First-principles data

Calculations on a neutral P atom on Sb's site in clean (110)-oriented InSb surface (1.80 nm² surface cell) with r2SCAN+rVV10 (remark: this method missed its lab check) yield a segregation energy from the sixth atomic layer to the top atomic layer, negative if favourable of 0.21 eV, a 6th-to-2nd-layer segregation energy, negative when segregation is favoured of -0.05 eV, a segregation energy from the sixth atomic layer to the third atomic layer, negative if favourable of 0.06 eV and an E_seg(6→4), negative = favourable of -0.01 eV.